Computed values

harmonic transition-state theory on r2SCAN+rVV10//rev-vdW-DF2 gives surface decomposition of SiH3Cl* to SiH3* + Cl* on the Si termination of CoSi2(111) (remark: the same calculation in rev-vdW-DF2 missed its lab check on barriers) a 200 °C forward rate constant, log10(k/s⁻¹) of 3.6, a 300 °C forward rate constant, log10(k/s⁻¹) of 5.1, a 400 °C forward rate constant, log10(k/s⁻¹) of 6.1, a log10 k_b (s⁻¹ per site, unit coverages) at 300 °C of -2.9 and a base-10 logarithm of the reactive sticking coefficient at 300 °C of -7.6.